Computed values

When one Kr atom in vitreous ZrO₂ (site of lowest insertion energy in one supercell, nearest atom of the unperturbed glass 2.08 Å from its center, tightest contact Kr–O 2.70 Å, thermal motion neglected) is calculated with r²SCAN+rVV10 (remark: a learned potential made the glass), the krypton partial charge from Bader analysis is 0.00 e, the largest single-atom displacement of the glass network is 0.65 Å and the energy cost of deforming the glass is 0.76 eV. We ran r²SCAN+rVV10 on one Kr atom in amorphous AlN (at one cell's lowest site, centred 0.79 Å from the nearest atom of the undisturbed glass, closest contact Kr to Al 2.55 Å, at rest) (remark: a learned potential made the glass; bonds of the glass change) and found that its krypton partial charge from Bader analysis is -0.14 e, its largest single-atom displacement of the glass network is 2.09 Å, its energy cost of deforming the glass is 1.65 eV and its deformation energy E_def remaining after guest removal is 1.19 eV. When one Kr atom in amorphous hydrogenated silicon carbonitride (a-SiCN:H) containing 39 at.% hydrogen (Si₃₆N₂₂C₂₈H₅₄ model) (single-cell bottleneck, center-to-nearest-atom distance 1.09 Å in the pristine glass, closest approach 2.51 Å between Kr and H, evaluated at the transition state) is calculated with r²SCAN+rVV10 (remark: the glass is a bond-switching model), the krypton partial charge from Bader analysis is 0.00 e, the largest single-atom displacement of the glass network is 1.75 Å and the energy cost of deforming the glass is 0.57 eV. When one Kr atom in amorphous SiN:H containing 20 at.% hydrogen (modeled as Si₄₄N₆₂H₂₆) (saddle-point configuration at the bottleneck of a single glass model, ring made of 6 Si and 6 N, centered 0.92 Å from the nearest atom of the undeformed glass, closest gas–glass pair Kr–H at 2.26 Å) is calculated with r²SCAN+rVV10 (remark: the glass is a bond-switching model), the krypton partial charge from Bader analysis is -0.02 e, the largest single-atom displacement of the glass network is 1.50 Å and the energy cost of deforming the glass is 2.46 eV. We ran r²SCAN+rVV10 on one Kr atom in hydrogenated amorphous silicon-carbon alloy (a-SiC:H) with 42 at.% H (model composition Si₄₀C₄₄H₆₀) (single-cell bottleneck, center-to-nearest-atom distance 1.53 Å in the pristine glass, closest approach 2.46 Å between Kr and H, evaluated at the transition state) (remark: the glass is a bond-switching model) and found that its krypton partial charge from Bader analysis is 0.00 e, its largest single-atom displacement of the glass network is 2.30 Å and its energy cost of deforming the glass is 1.21 eV. We ran r²SCAN+rVV10 on one Kr atom in organosilicate glass (SiCOH) with 25% of the bridging O atoms replaced by CH₂ (Si₃₂C₁₆O₄₈H₃₂ supercell) (site of lowest insertion energy in one supercell, nearest atom of the unperturbed glass 3.05 Å from its center, tightest contact Kr–H 3.11 Å, thermal motion neglected) (remark: the glass is a bond-switching model) and found that its krypton partial charge from Bader analysis is 0.00 e, its largest single-atom displacement of the glass network is 0.08 Å and its energy cost of deforming the glass is 0.00 eV. When one Kr atom in amorphous SiO2 of ordinary density, built by bond switching (at one cell's lowest site, centred 3.21 Å from the nearest atom of the undisturbed glass, closest contact Kr to O 3.26 Å, at rest) is calculated with r²SCAN+rVV10 (remark: the glass is a bond-switching model), the krypton partial charge from Bader analysis is 0.01 e, the largest single-atom displacement of the glass network is 0.05 Å and the energy cost of deforming the glass is 0.01 eV. When one Kr atom in FSG dielectric (SiOF) with [F] = 7 at.% (Si₃₆F₈O₆₈) (site of lowest insertion energy in one supercell, nearest atom of the unperturbed glass 3.07 Å from its center, tightest contact Kr–F 3.13 Å, thermal motion neglected) is calculated with r²SCAN+rVV10 (remark: the glass is a bond-switching model), the krypton partial charge from Bader analysis is 0.02 e, the largest single-atom displacement of the glass network is 0.10 Å and the energy cost of deforming the glass is 0.01 eV.